Calculated properties

rev-vdW-DF2//r2SCAN+rVV10 predicts that the reaction MoCl5 → MoCl4* + Cl* at a full inhibitor layer of 1-octanethiol (bound by OctSH → C8H17S* + ½ H2; 6.1 per nm²) on pristine W(110) (surface cell area 1.48 nm²) (remark: not checked against measurements; the top may be a constrained point on the way into the layer) has an E_TS relative to the separated reactants of 4.55 eV and an E_TS(inhibited) − E_TS(uninhibited), each at its best site of 10.69 eV.
r2SCAN+rVV10 gives the reaction O-H* + HfCl4 → O-HfCl3* + HCl at a full inhibitor layer of butanethiol (bound by BuSH + OH* → C4H9S* + H2O; 5.8 per nm²) on (0001) facet of hexagonal La2O3 bearing 10.0 hydroxyl (OH) groups per square nanometer (surface cell area 1.20 nm²) (remark: not checked against measurements; a higher saddle may lie on the way; from a constrained structure, not a true saddle; other bonds change too; the slab has a lower form; the surface has many forms, and lower ones may exist) an E_TS relative to the separated reactants of 1.65 eV, an energy barrier with respect to the adsorbed state of 2.00 eV and an E_TS(inhibited) − E_TS(uninhibited), each at its best site of 4.13 eV.